Computed values

Na3Bi3PaSe8 [R-3m] was studied in r2SCAN+rVV10, where its electrons per atom (filled shells, Bi 6s) equals 2.0, its band centre from the valence band top (filled shells, Bi 6s) equals -11.32 eV, its electrons per atom (filled shells, Bi 6p) equals 2.2, its electrons per atom (filled shells, Pa 6d) equals 2.4, its electrons per atom (filled shells, Pa 5f) equals 1.8 and its band centre from the valence band top (filled shells, Pa 5f) equals -1.02 eV.
AuGaO<sub>2</sub> [P6<sub>3</sub>/mmc] was studied in r²SCAN, where its electrons per atom (filled shells, Au 5d) equals 9.5, its band centre from the valence band top (filled shells, Au 5d) equals -3.45 eV, its electrons per atom (filled shells, Ga 4s) equals 0.5, its band centre from the valence band top (filled shells, Ga 4s) equals -7.96 eV, its electrons per atom (filled shells, Ga 4p) equals 0.7 and its band centre from the valence band top (filled shells, Ga 4p) equals -5.97 eV.
Within r²SCAN, MgPdSr<sub>4</sub> [C2/c] is found to have an electrons per atom (filled shells, Pd 4d) of 9.7 and a band centre from the Fermi level (filled shells, Pd 4d) of -2.82 eV.
Y3Ag2Zn4 [C2/m] was studied in r²SCAN, where its electrons per atom (filled shells, Y 4d) equals 2.4, its band centre from the Fermi level (filled shells, Y 4d) equals -1.93 eV, its electrons per atom (filled shells, Ag 4d) equals 9.8, its band centre from the Fermi level (filled shells, Ag 4d) equals -5.21 eV, its electrons per atom (filled shells, Zn 3d) equals 9.9 and its band centre from the Fermi level (filled shells, Zn 3d) equals -7.25 eV.
B<sub>3</sub>NbRh [Cmcm] was studied in r²SCAN, where its electrons per atom (filled shells, Nb 4d) equals 4.1, its band centre from the Fermi level (filled shells, Nb 4d) equals -4.48 eV, its electrons per atom (filled shells, Rh 4d) equals 8.1, its band centre from the Fermi level (filled shells, Rh 4d) equals -3.79 eV, its electrons per atom (filled shells, B 2p) equals 2.5 and its band centre from the Fermi level (filled shells, B 2p) equals -5.97 eV.
Within r²SCAN, Ga<sub>9</sub>Ir<sub>3</sub>Sc<sub>2</sub> [Cmcm] is found to have an electrons per atom (filled shells, Ga 4p) of 2.2 and a band centre from the Fermi level (filled shells, Ga 4p) of -4.10 eV.
C<sub>8</sub>H<sub>18</sub>N<sub>2</sub>S [P-1] was studied in r2SCAN+rVV10, where its electrons per atom (filled shells, C 2p) equals 3.1, its band centre from the valence band top (filled shells, C 2p) equals -4.20 eV, its electrons per atom (filled shells, H 1s) equals 0.7, its band centre from the valence band top (filled shells, H 1s) equals -4.43 eV, its electrons per atom (filled shells, N 2p) equals 3.8 and its band centre from the valence band top (filled shells, N 2p) equals -2.62 eV.
Ca<sub>2</sub>PtSrY [P4/mmm] was studied in r²SCAN, where its electrons per atom (filled shells, Y 4d) equals 2.1, its band centre from the Fermi level (filled shells, Y 4d) equals -1.57 eV, its electrons per atom (filled shells, Pt 5d) equals 9.3 and its band centre from the Fermi level (filled shells, Pt 5d) equals -3.58 eV.
Within r²SCAN, β-O<sub>9</sub>P<sub>2</sub>Zr<sub>2</sub> is found to have an electrons per atom (filled shells, Zr 4d) of 1.7, a band centre from the valence band top (filled shells, Zr 4d) of -3.42 eV, an electrons per atom (filled shells, P 3p) of 1.0, a band centre from the valence band top (filled shells, P 3p) of -5.16 eV, an electrons per atom (filled shells, O 2p) of 5.0 and a band centre from the valence band top (filled shells, O 2p) of -2.69 eV.
Ca<sub>2</sub>O<sub>3</sub>V [P-3m1] was studied in r2SCAN+U, where its electrons per atom (filled shells, V 3d) equals 3.5, its band centre from the valence band top (filled shells, V 3d) equals -1.18 eV, its electrons per atom (filled shells, O 2p) equals 5.3 and its band centre from the valence band top (filled shells, O 2p) equals -4.11 eV.
Bi<sub>2</sub>Pd<sub>9</sub>Sc [P4/mmm] was studied in r²SCAN, where its electrons per atom (filled shells, Sc 3d) equals 1.6, its band centre from the Fermi level (filled shells, Sc 3d) equals -2.92 eV, its electrons per atom (filled shells, Pd 4d) equals 9.3, its band centre from the Fermi level (filled shells, Pd 4d) equals -2.98 eV, its electrons per atom (filled shells, Bi 6s) equals 1.7 and its band centre from the Fermi level (filled shells, Bi 6s) equals -11.52 eV.
Within r²SCAN, ordered Na<sub>0.5</sub>Li<sub>0.5</sub>GeF<sub>3</sub> [C2/c] is found to have an electrons per atom (filled shells, Ge 4s) of 1.6, a band centre from the valence band top (filled shells, Ge 4s) of -3.89 eV, an electrons per atom (filled shells, Ge 4p) of 1.0, a band centre from the valence band top (filled shells, Ge 4p) of -3.40 eV, an electrons per atom (filled shells, F 2p) of 5.6 and a band centre from the valence band top (filled shells, F 2p) of -4.13 eV.
C<sub>8</sub>H<sub>5</sub>NiS<sub>5</sub> [P2<sub>1</sub>] was studied in r2SCAN+rVV10, where its electrons per atom (filled shells, Ni 3d) equals 8.5, its band centre from the valence band top (filled shells, Ni 3d) equals -2.77 eV, its electrons per atom (filled shells, C 2p) equals 3.1, its electrons per atom (filled shells, H 1s) equals 0.7, its band centre from the valence band top (filled shells, H 1s) equals -7.63 eV and its electrons per atom (filled shells, S 3p) equals 4.0.
Au<sub>2</sub>O<sub>3</sub> [Fdd2] was studied in r²SCAN, where its electrons per atom (filled shells, Au 5d) equals 8.8, its band centre from the valence band top (filled shells, Au 5d) equals -3.76 eV, its electrons per atom (filled shells, O 2p) equals 4.9 and its band centre from the valence band top (filled shells, O 2p) equals -3.59 eV.
Within r2SCAN+rVV10, BiRbTe<sub>3</sub>Zn [P2<sub>1</sub>/m] is found to have an electrons per atom (filled shells, Rb 4p) of 6.0, a band centre from the valence band top (filled shells, Rb 4p) of -11.07 eV, an electrons per atom (filled shells, Bi 6s) of 2.0, a band centre from the valence band top (filled shells, Bi 6s) of -10.28 eV, an electrons per atom (filled shells, Bi 6p) of 2.5 and an electrons per atom (filled shells, Zn 3d) of 10.
MgNiIn4 [Cmcm] was studied in r²SCAN, where its electrons per atom (filled shells, Ni 3d) equals 9.0, its band centre from the Fermi level (filled shells, Ni 3d) equals -1.82 eV, its electrons per atom (filled shells, In 5s) equals 1.2, its band centre from the Fermi level (filled shells, In 5s) equals -5.67 eV, its electrons per atom (filled shells, In 5p) equals 2.2 and its band centre from the Fermi level (filled shells, In 5p) equals -3.52 eV.